| Formula | Space group | Case | Method | Result |
|---|---|---|---|---|
| trigonal ordered Cd0.5Zn0.5O | P3m1, No. 156 | biaxial ε∥ = -1.2%, (0001) plane | DFT-PBEsol | strain normal to the (0001) plane 1.169 % |
| orthorhombic Co1 Cu3 | Cmmm, No. 65 | - | DFT-PBEsol | density 9.289 g/cm³; mean distance to the nearest neighbour 2.428 Å; lattice constant a 2.647 Å; lattice constant b 4.071 Å; lattice constant c 8.283 Å; mean distance from the Co site to its 14 nearest neighbours 2.598 Å |